Calculated properties

1. CoFeP2S6 [C2], 2D form, 1 layer: rev-vdW-DF2 enthalpy of formation -0.27 eV atom⁻¹
2. AuCdP3 [C2/m]: revPBE (remark: doubtful: it includes the strain energy of another functional's geometry) enthalpy of formation -0.02 eV atom⁻¹